First-principles data

According to HISS, an interstitial O2 molecule in amorphous In-Zn oxide (In:Zn = 1:5) (remark: a learned potential made the glass; not checked against measurements, and a related check on crystals missed) has a standard deviation of the effective electron-electron correlation energy U over near-void sites of 0.75 eV. At the HSE06 hybrid DFT level, interstitial O₂ in amorphous In-Ga-O (In:Ga = 3:1) (remark: a learned potential made the glass; not checked against measurements, and a related check on crystals missed) shows a standard deviation of the effective electron-electron correlation energy U over near-void sites of 0.38 eV. At the HSE06 hybrid DFT level, interstitial O₂ in amorphous Ga-Zn-O (Ga:Zn = 5:1) (remark: a learned potential made the glass; not checked against measurements, and a related check on crystals missed) shows a standard deviation of the effective electron-electron correlation energy U over near-void sites of 0.31 eV.